{"compound": "magnesium monoxide", "system": "niobium-on-magnesium substitution, N↑ − N↓ equivalent to 0 μB at q = +3 and 1 μB at q = +2", "method": "DFT-HSE06", "remark": "the carrier changes its orbital on the way; such barriers missed their lab check, and real ones can be far lower", "Marcus barrier for electron capture in charge state +3 [eV]": 1.36, "classical hole capture barrier at charge +2 from the configuration coordinate diagram [eV]": 0.42, "activation barrier for capture of a hole at charge +2, Marcus model [eV]": 0.38}
{"compound": "gallium monoarsenide", "system": "sodium-on-gallium substitution, charge -1, spin 1/2, about C3v symmetry, nucleus: As with 4 Ga at 2.45 to 2.46 Å, 3.59 Å from the atom with the most spin, mean of 3 alike", "method": "DD-PBE0 on HSE06 geometries", "remark": "the isotropic part lacks core polarization", "isotropic part of the ⁷⁵As hyperfine interaction [MHz]": 23.8, "⁷⁵As anisotropic hyperfine constant b (A∥ = a + 2b) [MHz]": 18.7}